First-principles data

| crystal | case | method | remark | result |
|---|---|---|---|---|
| gas-phase reaction Si(OEt)4 → Si(OH)(OEt)3 + C2H4 | - | r²SCAN-D4//PBE0-D3(BJ) | not checked against measurements | activation enthalpy at 298 K (one step) 242.7 kJ/mol |
| gas-phase reaction SiH3(NSi2H6) + HF → SiH3F + disilazane | NSi2H6: disilylamido | ωB97M(2)//PBE0-D3(BJ) | not checked against measurements; the barrier from the reactants' complex may be much higher | activation enthalpy at 298 K (one step, from separated reactants) 61.2 kJ/mol |
| gas-phase reaction AsH2(NiPr2) → AsH2(NHiPr) + propene | - | CCSD(T)//PBE0-D3(BJ) | not checked against measurements | activation enthalpy at 298 K (one step) 263.5 kJ/mol |
| the gas-phase reaction AlH2(NEt2) → AlH + HNEt2 | - | ωB97M(2)//PBE0-D3(BJ) | not checked against measurements; the program warned about an electronic state | activation enthalpy at 298 K (one step) 284.7 kJ/mol |
| the gas-phase reaction S(OMe)2 → SH(OMe) + HCHO | - | PBE0-D3(BJ) | not checked against measurements | activation enthalpy at 298 K (one step) 314.9 kJ/mol; activation entropy at 298 K and 1 bar (one step) 1 J/(mol K) |
| gas-phase reaction Hf(OtBu)4 + H2O → Hf(OH)(OtBu)3 + tBuOH | - | ωB97M-V//PBE0-D3(BJ) | not checked against measurements; the saddle lies below the separated products; the reactants first form a complex; the barrier from the reactants' complex may be much higher | activation enthalpy at 298 K (one step, from separated reactants) -16.2 kJ/mol; Gibbs energy of activation at 298 K and 1 bar (one step, from separated reactants) 46 kJ/mol; Gibbs energy of activation at 500 K and 1 bar (one step, from separated reactants) 88 kJ/mol; Gibbs energy of activation at 700 K and 1 bar (one step, from separated reactants) 129 kJ/mol |
| gas-phase reaction Al(Me-amd)I2 → Al(CH3)I2 + CH3NCNCH3 | Me-amd: N,N'-dimethylacetamidinate | rev-vdW-DF2//PBE0-D3(BJ) | the same calculation in ωB97M-V missed its lab check on main-group barriers; the saddle lies below the separated products; a bond opens before this saddle, over an unknown barrier | activation enthalpy at 298 K (one step) 229.5 kJ/mol |
| the gas-phase insertion WF6 + SiF2 → W(SiF3)F5 | - | PW6B95-D3(BJ)//ωB97X-D3(BJ) (ωB97X-V for some structures) | the same calculation in ωB97M-V missed its lab check on activation energies | activation enthalpy at 298 K (from separated reactants, singlet path) 47.8 kJ/mol |
| gas-phase reaction Si(iPr)(NMe2)3 → SiH(NMe2)3 + propene | - | PBE0-D3(BJ) | not checked against measurements | activation enthalpy at 298 K (one step) 344.6 kJ/mol; activation entropy at 298 K and 1 bar (one step) -12 J/(mol K) |
| gas-phase reaction MoCl4 + HI → MoCl3I + HCl | - | PBE0-D3(BJ)//ωB97X-D3(BJ) | the same calculation in ωB97M-V missed its lab check on activation energies | activation enthalpy at 298 K (from separated reactants, triplet path) 46.8 kJ/mol |
| gas-phase reaction Si(CH3)3(N(CH3)2) + cyclo[CH2SiH2CH2SiH2] → Si(CH3)3(CH2SiH2CH2SiH2N(CH3)2) | second reactant: a molecular model of a carbosilane ring of two Si; surface modeled: a low-k organosilicate | r²SCAN-D4//ωB97X-D3(BJ) | not checked against measurements | activation enthalpy at 298 K (from separated reactants, singlet path) 136.6 kJ/mol |
| vapor-phase ligand metathesis of SnCl4 with Zn(C2H5)2 giving Sn(C2H5)Cl3 and Zn(C2H5)Cl | - | PBE0-D3(BJ)//ωB97X-D3(BJ) | not checked against measurements | activation enthalpy at 298 K (from separated reactants, singlet path) 4.5 kJ/mol |
| the gas-phase reaction MoHCl3(thf)2 → MoCl2(thf)2 + HCl | thf: tetrahydrofuran | ωB97M(2)//PBE0-D3(BJ) | not checked against measurements; the products need a change of spin | activation enthalpy at 298 K (one step) 191.1 kJ/mol |
| gas-phase reaction H2O + Si(NH2)(OSiH3)3 → NH3 + Si(OH)(OSiH3)3 | second reactant: a molecular model of an amino group on oxide; surface modeled: silicon oxynitride | r²SCAN-D4//ωB97X-D3(BJ) | not checked against measurements | activation enthalpy at 298 K (from separated reactants, singlet path) 76.6 kJ/mol |
| gas-phase reaction SbI3 + H2O → SbI2(OH) + HI | - | ωB97M-V//PBE0-D3(BJ) | not checked against measurements; the barrier from the reactants' complex may be much higher | activation enthalpy at 298 K (one step, from separated reactants) 63.7 kJ/mol; Gibbs energy of activation at 298 K and 1 bar (one step, from separated reactants) 105 kJ/mol; Gibbs energy of activation at 500 K and 1 bar (one step, from separated reactants) 134 kJ/mol; Gibbs energy of activation at 700 K and 1 bar (one step, from separated reactants) 162 kJ/mol |
| the gas-phase reaction InH2I → InH + HI | - | CCSD(T)//PBE0-D3(BJ) | not checked against measurements | activation enthalpy at 298 K (one step) 165.1 kJ/mol |